compound & symmetry & system & functional & remark & result \\
\hline
an adatom of Sc on free-standing monolayer h-BN & - & - & HSE06 & such values missed their lab check & ε(+2/+1) − E$_{v}$ -0.74 eV; ε(+2/+1) vs. vacuum -7.31 eV; ε(+1/0) − E$_{v}$ 2.59 eV; ε(+1/0) vs. vacuum -3.98 eV \\
diamond cubic Si & Fd-3m & vacancy of Si next to interstitial O, net spin 1 μB at charge +1 and 0 μB at charge 0 & r2SCAN & a lower electronic state was found; one charge would lose its carrier to a band; from an extrapolated curve; such barriers missed their lab check, and real ones can be far lower & ΔE$_{b}$ for h⁺ capture (Marcus), initial charge state 0 0.13 eV \\
ferroelectric orthorhombic ZrO$_{2}$ & - & Mg substituting for Zr, using elemental reference phases for the atomic chemical potentials & HSE06 & a hybrid suits this metal reservoir poorly; not checked against measurements & defect formation enthalpy with the Fermi energy at midgap 4.38 eV; most stable charge state with the Fermi level at midgap -2 e; energy of formation for net charge 0 with the electron chemical potential at the VBM 7.08 eV; energy of formation for net charge -2 with the electron chemical potential at the VBM 9.90 eV \\
Mo(110) slab with a p(2×1) array of O adatoms in threefold-coordinated hollows (½ monolayer) & - & Cl atom (bonded to Al, and to Mo of the surface; one of 2 alike) of intact adsorbed AlCl3, θ = 0.89 nm⁻² & PBEsol ΔSCF on r2SCAN+rVV10 geometries & its lab check passed, but had no case like this; at best metastable, as a reacted form is lower & BE(Cl 2p3/2) relative to the Fermi edge with single-line experimental calibration 199.18 eV \\
Mo5Si3 & I4/mcm & (100) surface, outer planes as cut: Mo2/Mo2/Si2/Mo2 at depths of 0.0/0.5/1.0/1.9 Å, axes: 9.7 × 9.7 × 4.9 Å & r2SCAN+rVV10//rev-vdW-DF2 & not checked against measurements & E$_{vac}$ − E$_{F}$ 4.18 eV \\
AlCl3 precursor or reactant on an unpassivated β-Si3N4(0001) surface & - & molecular adsorbate, areal density 0.67 nm⁻² & CCSD(T)-corrected RPA+rSE//r2SCAN+rVV10 & not checked against measurements; counts from the monomer, though the vapour can be largely dimers; the surface is metastable, as it has a lower form; at best metastable, as a reacted form is lower in r2SCAN+rVV10 & adsorption energy (negative if bound) -4.12 eV \\
fluorinated β-Ga2O3(010), with 11.6 F per nm² & - & ligand transfer F* + Al(CH3)3 → CH3* + AlF(CH3)2, which hands CH3 to a top Ga atom (originally bonded to 3 F and 2 O; already with 2 CH3 in place of as many F; already 2.8 Å from its original site), 1.37 nm² cell & RPBE//r2SCAN+rVV10 & not checked against measurements; a surface atom is also pulled from its site; other bonds change too; the surface is metastable, as it has a lower form & ΔE$_{rxn}$ (separated reactants → separated products) -0.39 eV; energy to desorb the gaseous product -0.66 eV \\
a-Al$_{2}$O$_{3}$ functionalized with OH at 7.2 groups/nm² & - & Si atom (bonded to 2 H and 2 N) of intact adsorbed SiH2(NMe2)2, θ = 0.90 nm⁻² & r2SCAN ΔSCF on r2SCAN+rVV10 geometries & not checked against measurements; one small patch, and a learned potential made the glass; the surface is metastable, as it has a lower form & core-level Si 2p3/2 binding-energy shift (relative to Si bonded to 2 H and 2 N in gaseous SiH2(NMe2)2) 0.43 eV; initial-state part of the Si 2p3/2 shift (relative to Si bonded to 2 H and 2 N in gaseous SiH2(NMe2)2) 1.38 eV; final-state (screening) part of the Si 2p3/2 shift (relative to Si bonded to 2 H and 2 N in gaseous SiH2(NMe2)2) -0.95 eV \\
the gas-phase dissociative ionization e⁻ + Si(SH)4 → Si(SH)3 + SH⁺ + 2 e⁻ & - & - & PBE0-D3(BJ)//ωB97X-D3(BJ) & not checked against measurements & thermochemical onset at 0 K 13.95 eV \\
H-terminated Si(001)-(2×1) except at the reaction site & - & reaction GeH3* + H* → GeH2* + H2(g) (elimination from an adsorbed fragment; the group's H leaves with the other site's H) at neighbouring atoms of two dimers in one row (Ge-GeH3 and Ge-H), cell cross-section 2.36 nm² parallel to the surface & HSE06-D3(BJ)//r2SCAN+rVV10 & not checked against measurements & activation energy E$_{a}$ 2.21 eV; reverse barrier height with respect to an intermediate 1.35 eV \\
gas-phase dissociation GaH2(OEt)⁺ → GaH2⁺ + OEt & - & - & ωB97M-V//ωB97X-D3(BJ) & not checked against measurements; a structure keeps a stray imaginary mode & 0 K dissociation energy 1.73 eV \\
amorphous Ta$_{2}$O$_{5}$ with 4.7 OH per 100 Å² of surface & - & bis(dimethylamino)dimethylsilane adsorbed, cell footprint 1.27 nm² & transition-state theory on optB88-vdW//r2SCAN+rVV10 & not checked against measurements; one patch of a glass that a learned potential made; the slab has a lower form & activation energy of non-dissociative desorption at 250 °C (Arrhenius) 1.45 eV; log10[k$_{des}$,mol (s⁻¹)] at 150 °C 3.1; log10[k$_{des}$,mol (s⁻¹)] at 250 °C 6.4; log10[k$_{des}$,mol (s⁻¹)] at 350 °C 8.6; log10[k$_{des}$,mol (s⁻¹)] at 450 °C 10.2 \\
reaction Ti(CH3CH(CH3)O)4* → Ti(CH3CH(CH3)O)3(CH3C(CH3)O)* + H* on Si-terminated C49-TiSi2(021) (axes a < c < b) & - & - & rev-vdW-DF2 & this method missed its lab check & intrinsic activation energy of the surface step, from the adsorbed reactant 1.23 eV; transition-state energy referenced to the vapor-phase reactant -0.61 eV \\
F_O defect in a-In-Zn-O (In/Zn = 1/2) & - & at an O site originally bonded to Zn at 1.95 Å, In at 2.15 Å, In at 2.23 Å, Zn at 2.46 Å, In at 2.48 Å, Fermi level at the conduction band minimum, against ½F2 and ½O2 & r2SCAN & a learned potential made the glass; not checked against measurements; one site in one model & formation energy of the defect in the +1 charge state -1.49 eV \\
Ca and Ti co-doped wurtzite GaN (16.7% and 16.7% of cation sites, respectively) & - & (0001) film, biaxial strain ε = +2%, one Ga$_{32}$Ca$_{8}$Ti$_{8}$N$_{48}$ quasirandom cell, no domain walls & PBEsol & not checked against measurements & elastic stiffness C$_{11}$ 230 GPa; elastic stiffness C$_{12}$ 105 GPa; elastic stiffness C$_{13}$ 96 GPa; elastic stiffness C$_{33}$ 199 GPa; elastic stiffness C$_{44}$ 71 GPa \\
the gas-phase dissociation NiCl2(AsH3) → NiCl2 + AsH3 & - & - & PBE0-D3(BJ)//ωB97X-D3(BJ) & not checked against measurements & BDE(0 K) 0.69 eV \\